DFT results

1. amorphous Al2O3 surface with an OH density of 7.2 nm⁻², reaction O-H* + MoCl5 → O-MoCl4* + HCl at a full inhibitor layer of butyl(dimethylamino)dimethylsilane (bound by SiMe2(nBu)(NMe2) + H* → SiC6H15* + C2H7N; 2.7 per nm²), less one molecule per cell,, cell footprint 1.11 nm²: rev-vdW-DF2//r²SCAN+rVV10 (remark: not checked against measurements; an unconfirmed saddle; one patch of a glass that a learned potential made; the reference layer relaxed to a lower form; the slab has a lower form) transition-state energy (relative to the separated reactants) 0.14 eV, activation barrier (from the adsorbed state) 1.12 eV, shift of the transition-state energy by the inhibitor (inhibited less uninhibited surface, each at its best site) 1.15 eV
2. the reaction Rh(C2H5)F3* → RhF3* + C2H5* on Al/Rh-terminated RhAl(110): RPBE//rev-vdW-DF2 activation barrier from the adsorbed reactant 1.26 eV
3. amorphous phase of In-Ga-Zn-O with 2:1:2 cation stoichiometry, O atom (bonded to 2 Ga and 1 Zn; 3.71 Å from the defect) at an O vacancy holding one H (charge -1; as H on metal; the missing O was bonded to 1 In, 1 Ga and 1 Zn; nearest metals Ga at 1.9 Å, Zn at 1.9 Å, In at 2.2 Å, In at 3.5 Å and Ga at 3.5 Å): LAK on r²SCAN geometries (remark: such values missed their lab check; a learned potential made the glass; it may ionize in a larger cell; metals trap two of the electrons, and in HSE06 such forms are almost never as stable as charge +1) quadrupole coupling C_Q of ¹⁷O 3.87 MHz
4. anatase TiO2:Sn (1 Sn_Ti per 8 f.u.), (101) film at -2% biaxial strain, space group Cm, the ideal anatase cell's axes, single domain at 0 K and fixed strain: r²SCAN+rVV10 with its own Born charges and ε∞ (remark: this method missed its lab check) static permittivity along a 50.6, static permittivity along b 35.3, static permittivity along c 19.4
5. adsorbed Ir(c-CCHCHCHCH)(CO)2 on Ir(111): RPBE//rev-vdW-DF2 (remark: the same calculation in rev-vdW-DF2 missed its lab check) formation energy (against Ir(s), CH4(g), H2O(g) and H2(g)) 9.40 eV
6. hafnon (HfO4Si), Hf-site In, optimal growth conditions for doping, In at -2.98 eV and Hf at -9.33 eV on a chemical-potential scale where the pure elements are 0: r²SCAN with HSE06 band edges + a polaron self-interaction correction (remark: not checked against measurements) formation energy with Fermi level at valence band top (charge 0) 2.48 eV
7. rock-salt CTi (space group Fm-3m), Ti-site Cd: DFT-PBEsol (remark: not checked against measurements) change in formation energy at a hydrostatic volume change of -1.5% 166 meV, change in formation energy at a hydrostatic volume change of +1.5% -164 meV, change in formation energy at -2% biaxial strain in the (001) plane 284 meV, change in formation energy at +2% biaxial strain in the (001) plane -382 meV, change in formation energy at -1% strain under uniaxial stress along [100] 61 meV, change in formation energy at +1% strain under uniaxial stress along [100] -79 meV
8. amorphous phase of In-Ga-Zn-O with 3:1:2 cation stoichiometry, Zn atom (bonded to 5 O; 2.94 Å from the defect) at interstitial H (charge -1; as H on metal; nearest metals Ga at 1.8 Å, In at 1.8 Å, Zn at 2.9 Å, In at 3.0 Å and In at 3.3 Å): DFT (r2SCAN) (remark: not checked against measurements; a learned potential made the glass; usually not the lowest form at this charge; without the cell's charged background, about 0.2 eV higher per unit of positive charge; with the core hole its sign may differ) initial-state Zn 1s binding-energy shift (relative to its element's mean in the defect-free film) -0.45 eV, initial-state Zn 1s binding-energy shift (relative to the same atom without the defect) 0.02 eV
9. skutterudite NiP3, crystal structure from r2SCAN: r²SCAN + Boltzmann transport with a constant mean free path (remark: this method missed its lab check; the bands' parts of the mean Hall coefficient nearly cancel, so unequal scattering could change even its sign) ordinary weak-field Hall coefficient at 295 K (negative if electron-like) 1.84 ×10⁻¹⁰ m³/C
10. diffusion of the Si vacancy along the coincidence interface of tetragonal MoSi2(110) with Ta-terminated WC-type TaN(0001), commensurate 4:9 interface supercell, rotated 0.1°, TaN strained 2.8%/2.5%: DFT (r2SCAN) (remark: this method missed its lab check; an idealized interface) segregation energy from the same defect in bulk MoSi2 (negative if bound) -1.94 eV
11. an isolated pair of neutral F and Pb atoms, lowest electronic state found, spin-unrestricted: scalar-relativistic MP2 (remark: unlike r2SCAN's) net number of unpaired spins (0.35 Å apart) 3, net number of unpaired spins (0.9 Å apart) 1
12. amorphous oxide of Ga and Zn in the atomic ratio 2:1, Zn atom (bonded to 4 O; 3.03 Å from the defect) at an O vacancy (charge +2; the missing O was bonded to 2 Ga and 2 Zn; nearest metals Ga at 1.8 Å, Zn at 2.3 Å, Zn at 2.6 Å, Ga at 2.6 Å and Zn at 3.0 Å): HSE06 on r²SCAN geometries (remark: such values missed their lab check; a learned potential made the glass; includes a lasting rearrangement of the glass) quadrupole coupling C_Q of ⁶⁷Zn -21.7 MHz
13. gas-phase dissociative ionization e⁻ + GaMe3(NMe3) → GaMe3 + NMe3⁺ + 2 e⁻: ωB97M-V//ωB97X-D3(BJ) (remark: not checked against measurements) thermochemical threshold energy at 0 K 8.60 eV
14. Ag, Ni–vacancy pair moving on the Ag sublattice, path: the lowest for long-range travel: DFT (r2SCAN) (remark: a rival form or path lies close; the same calculation in PBEsol missed its lab check) lowest principal value of the saddle's elastic dipole less the ground state's orientation average (positive if it expands the crystal) 1.4 eV, middle principal value of the saddle's elastic dipole less the ground state's orientation average (positive if it expands the crystal) 2.6 eV, highest principal value of the saddle's elastic dipole less the ground state's orientation average (positive if it expands the crystal) 6.3 eV
15. clean Si(001)-2×1, strained by +1.5% in its plane, reaction Sn (second layer) + Si (top layer) → Sn (top layer) + Si (second layer) (direct exchange between the top two layers; the two bonded atoms swap places directly, with no adatom or vacancy to help), 2.44 nm² cell: rev-vdW-DF2//r²SCAN+rVV10 (remark: not checked against measurements; a bare dimer is flat rather than buckled in some state; on this stretched face a flat dimer may be lower) activation barrier 0.99 eV, reverse barrier (from an intermediate) 1.49 eV
16. silicon–chlorine bond cleavage in SiCl3-Cl by HF under aqueous conditions, 1 M etchant, 3 more waters treated explicitly, associative channel: ωB97M-V/SMD//B3LYP-D4 (remark: this method missed its lab check) Gibbs energy barrier at 25 °C (largest rise from the reactants or any minimum reached first) 58.1 kJ/mol, log10 of the Eyring rate per bond in s⁻¹ (25 °C, 1 mol/L of etchant) 2.6, log10 of the second-order Eyring rate constant per bond in L mol⁻¹ s⁻¹ (25 °C, dilute limit) 2.6